Simulation summary

Compound & Case & Method & Remark & Arrhenius activation energy of the reaction from the adsorbed state at 250 °C [eV] & log k (base 10, k in s⁻¹) for the surface reaction from the adsorbed state at 250 °C & log k$_b$ (base 10, backward reaction, s⁻¹) at 250 °C & log10 of the reactive sticking probability at 250 °C \\
\hline
a-HfO$_2$ (6.7 OH/nm²) & reaction [C3H7O]* + Hf(NMe2)4 → NMe2* + [C3H7O]Hf(NMe2)3 (Hf(NMe2)4 = tetrakis(dimethylamido)hafnium) at a full inhibitor layer of isopropanol (bound by iPrOH + OH* → C3H7O* + H2O; 5.0 per nm²), 1.19 nm² cell, gas at 10 Pa & transition-state theory on HSE06-D3(BJ)//r2SCAN+rVV10 & not checked against measurements; from a constrained structure, not a true saddle; one patch of a glass that a learned potential made; the top may be a constrained point on the way into the layer; with estimated vibrations & 2.84 & -19.9 & -7.2 & -32.6 \\